Within r²SCAN, neptunium-site hafnium (HfNp) in Np<sub>2</sub>Pt<sub>2</sub>In (P4/mbm) (1/12 substitution) (remark: not the ground state; doubtful: it includes the strain energy of another functional's geometry) is found to have a substitution energy of -0.43 eV.

Within rVV10, titanium-site vanadium in Ti<sub>2</sub>PS<sub>2</sub> (R-3m) (1/14 substitution) is found to have a substitution energy of 1.37 eV.

Gallium-site germanium (GeGa) in Y<sub>2</sub>Cu<sub>4</sub>GaAl<sub>3</sub> (P-4m2) (1/4 substitution) was studied in HSE, where its substitution energy equals -0.08 eV.

Within LDA, Pt substituting for Ni (next to 11 Ni and 1 P) in Ni8P (I4/mmm) (1 in 24) (remark: doubtful: it includes the strain energy of another functional's geometry) is found to have a substitution energy of 0.08 eV.

Oxygen-site bromine (BrO) (4-fold site) in Ti<sub>4</sub>O<sub>5</sub> (I4/m) (1/20 substitution) was studied in r2SCAN+D3(BJ), where its substitution energy equals 5.56 eV.

Within r²SCAN, tellurium-site iodine (ITe) in ordered CdSe<sub>0.5</sub>Te<sub>0.5</sub> (P3m1) (1/9 substitution) (remark: doubtful) is found to have a substitution energy of 0.60 eV.

Sulfur-site arsenic (AsS) in K<sub>2</sub>Li<sub>2</sub>SSe (P4mm) (1/4 substitution) was studied in HSE, where its substitution energy equals 3.02 eV.

Copper-site molybdenum (MoCu) in CuBS<sub>2</sub> (I-42d) (1/10 substitution) was studied in r²SCAN (remark: doubtful: the run may have ended in a false, metastable or unconverged electronic or spin state), where its substitution energy equals 3.50 eV.

Within BEEF-vdW, magnesium-site zinc (ZnMg) in MgLaYAg (P4mm) (1/8 substitution) is found to have a substitution energy of -0.47 eV.

Within PET-OMat-S (machine-learned potential), germanium-site tin (SnGe) in La<sub>6</sub>SiGe<sub>2</sub>Se<sub>3</sub> (P-1) (1/6 substitution) is found to have a substitution energy of 0.47 eV.

Within HSE, S substituting for F (2-fold site) in PdAgF4 (C2/c) (1 in 16) (remark: doubtful: it includes the strain energy of another functional's geometry) is found to have a substitution energy of 1.08 eV.

Within PET-MAD-S 1.6+D3(BJ) (machine-learned potential), carbon-site nitrogen (NC) (next to 4 Si) in TiSi<sub>4</sub>C<sub>5</sub> (Imm2) (1/25 substitution) is found to have a substitution energy of -1.61 eV.

Within r2SCAN+D3(BJ), silicon-site tungsten (WSi) (site 4 of 5) in 15R-silicon carbide (R3m) (1/35 substitution) is found to have a substitution energy of 4.66 eV.

Within HSE, zirconium-site hafnium (HfZr) (next to 1 B and 5 N) in Zr<sub>5</sub>BN<sub>4</sub> (I4/m) (1/15 substitution) is found to have a substitution energy of 0.06 eV.

Magnesium-site lithium (LiMg) in Mg<sub>3</sub>Ir<sub>2</sub>CuIn<sub>3</sub> (P-62m) (1/9 substitution) was studied in r²SCAN, where its substitution energy equals 0.24 eV.

Ti substituting for La in rhombohedral LaAlO3 (R-3c) (1 in 8) was studied in HSE (remark: doubtful: it includes the strain energy of another functional's geometry), where its substitution energy equals 3.82 eV.

Within SevenNet-l3i5 (machine-learned potential), scandium-site zirconium (ZrSc) in Sc<sub>2</sub>Hf<sub>2</sub>Co<sub>3</sub> (R-3m) (1/8 substitution) is found to have a substitution energy of 0.18 eV.

Within r²SCAN, iron-site ruthenium (RuFe) in FePt<sub>6</sub>Cu (P4/mmm) (1/4 substitution) is found to have a substitution energy of 1.26 eV.

Within r²SCAN, selenium-site sulfur (SSe) in a sheet of SbSeCl (1/10 substitution) (remark: doubtful: it includes the strain energy of another functional's geometry) is found to have a substitution energy of -0.04 eV.

Ni substituting for Pd (next to 6 Pd and 8 Sc) in Sc4RhPd3 (P4/mmm) (1 in 12) was studied in r2SCAN+rVV10, where its substitution energy equals 0.91 eV.

Within GAM, Se substituting for S in Ag2HgGeS4 (I-42m) (1 in 16) (remark: doubtful: it includes the strain energy of another functional's geometry) is found to have a substitution energy of 0.11 eV.

Within MS-B86bl, gallium-site cadmium (CdGa) in rocksalt gallium telluride (Fm-3m) (1/16 substitution) (remark: doubtful: it includes the strain energy of another functional's geometry) is found to have a substitution energy of -0.08 eV.

Gallium-site thallium (TlGa) in CaRh<sub>2</sub>GaSi (P4/nmm) (1/6 substitution) was studied in GGA-PBEsol (remark: doubtful: it relaxed to a cell whose proportions differ from the given one's by over 8%), where its substitution energy equals 1.43 eV.

Co substituting for Ni (next to 4 Fe and 8 Ni) in FePtPdNi5 (P4/mmm) (1 in 20) was studied in GGA-PBEsol, where its substitution energy equals 0.11 eV.